Computed values

When NiScSe (space group P-3m1) is calculated with r2SCAN+rVV10 (remark: the magnetic order is undecided), the net magnetic moment is 0.00 μB/atom.
We ran r²SCAN on Pd2Al3O7 (space group P3) and found that its net magnetic moment is 0.00 μB/atom.
When Cu4HfO4 (space group P21) is calculated with r²SCAN, the net magnetic moment is 0.00 μB/atom.
When Bi3GaTe6 (space group P31m) is calculated with r2SCAN+rVV10, the net magnetic moment is 0.00 μB/atom.
When Rb2ZnSb2Te5 (space group C2/m) is calculated with HSEsol, the net magnetic moment is 0.00 μB/atom.
When Ag2MgO2 (space group I-42d) is calculated with r²SCAN, the net magnetic moment is 0.00 μB/atom.
We ran r²SCAN on Ta2O2N (space group P1) and found that its net magnetic moment is 0.00 μB/atom.
When BeB2C2 (space group P63/mmc) is calculated with r²SCAN, the net magnetic moment is 0.00 μB/atom.
We ran r²SCAN on MgFeAg2 (space group Fm-3m) and found that its net magnetic moment is 0.00 μB/atom.
When Co6Ni6H5 (space group P-3m1) is calculated with r²SCAN (remark: the magnetic order is undecided), the net magnetic moment is 0.70 μB/atom.
When Mn2TcO6 (space group P-31m) is calculated with HSE, the net magnetic moment is 0.00 μB/atom.
When Nb3V2Ge (space group P21/m) is calculated with r²SCAN, the net magnetic moment is 0.00 μB/atom.
We ran r2SCAN+rVV10 on Fe4S3 (space group I4/mmm) and found that its net magnetic moment is 0.00 μB/atom.
When Mo5Si6O27 (space group P-1) is calculated with r2SCAN+rVV10, the net magnetic moment is 0.00 μB/atom.
When BiP2O6F (space group C2221) is calculated with r2SCAN+rVV10, the net magnetic moment is 0.00 μB/atom.
When RaRhCuH6 (space group Pmmn) is calculated with r²SCAN, the net magnetic moment is 0.00 μB/atom.